formula  case  theory  remark  result
gaseous Ta(CH3)3(OH)2  -  ωB97X-D3(BJ)  -  dipole moment 1.07 D
gaseous Fe(C4H6O2)(CO)4 (C4H6O2 has SMILES C=CC(=O)OC)  from the crystal, s.g. P21/c, 4 f.u./primitive cell  rev-vdW-DF2  -  dipole moment 1.91 D; mean Fe-C bond length 1.897 Å
gaseous RuO3(Si(CH3)3(O))Cl  -  ωB97X-D3(BJ)  a species has a lower, rearranged form; a ground state's spin is unsure  dipole moment 2.22 D
gaseous Si(NHNH2)(OCH3)3  -  ωB97X-D3(BJ)  -  dipole moment 0.95 D
gaseous CoH(CH3O)(CO)3  -  ωB97X-D3(BJ)  -  dipole moment 1.83 D
gaseous Rh(C12H15Si)(cod) (C12H15Si has SMILES C[Si](C)(C)[c-]1ccc2ccccc21)  from the crystal with space group Pbca, 8 formula units per primitive cell, hypothetical packing copied from the Co analogue  rev-vdW-DF2  -  dipole moment 0.87 D; mean Rh-C bond length 2.218 Å
gaseous Sr(C11H14F6NO3)2 (C11H14F6NO3 has SMILES CCOCCOCCN=C(C=C([O-])C(F)(F)F)C(F)(F)F)  from the crystal with space group P21, 4 formula units per primitive cell, hypothetical packing copied from the Ba analogue  rev-vdW-DF2  -  dipole moment 11.72 D; mean Sr-O bond length 2.573 Å; mean Sr-N bond length 2.762 Å
gaseous Ta(CH3O)4(OH)  -  ωB97X-D3(BJ)  -  dipole moment 0.58 D